Simulation summary

PBE0-D3(BJ) run on gas-phase reaction Si(OH)(OtBu)3 + HF → SiF(OH)(OtBu)2 + tBuOH (remark: not checked against measurements; the barrier from the reactants' complex may be much higher) finished: ΔH‡ (298 K), one step, relative to separated reactants = 50.7 kJ/mol, ΔS‡ (298 K, 1 bar), one step, relative to separated reactants = -166 J/(mol K)